Computed values

Formula; Symmetry; Functional; Total magnetic moment per atom [Bohr magnetons per atom]
ScMgRhPt; P4/nmm; DFT-r2SCAN; 0.0
Li2SnGeS4; C2; r2SCAN+rVV10; 0.0
TiPtAu2; Pmmn; DFT-r2SCAN; 0.0
SrCaTl16; P4/mmm; DFT-r2SCAN; 0.0
Sc5Ru3; P63/mcm; r2SCAN+rVV10; 0.0
Cd2PI; Pmc2_1; HSE06+D3; 0.0
AlGe3Si6; Imm2; DFT-r2SCAN; 0.0
ZrRh; Cmcm; DFT-r2SCAN; 0.0
TiNbS6; Cm; r2SCAN+D4; 0.0
Ca2AsH; P4/nmm; DFT-HSE06; 0.0
Li2B2S5; Cmcm; DFT-r2SCAN; 0.0
TlZrS2; P63/mmc; DFT-r2SCAN; 0.0
RbW4S8; P-1; r2SCAN+rVV10; 0.0
LiBF4 (lithium tetrafluoroborate); P2_1/m; DFT-r2SCAN; 0.0
CsLi3S2; C2/m; r2SCAN+rVV10; 0.0
α-lithium ditellurite; -; r2SCAN+rVV10; 0.0
Li2CdSe2; P-4m2; r2SCAN+rVV10; 0.0
KF3; I4/mcm; r2SCAN+rVV10; 0.0
Cs2CuHCl6; P4_2/mnm; r2SCAN+rVV10; 0.0
BaSiH2; Pnma; DFT-r2SCAN; 0.0
PbSnGe2Te4; R3m; r2SCAN+rVV10; 0.0
NaTaW2S6; P-62m; DFT-r2SCAN; 0.0
Hf4CuP; P4/mcc; r2SCAN+rVV10; 0.0
RaBa3Nb2O9; P6_3/m; r2SCAN+rVV10; 0.0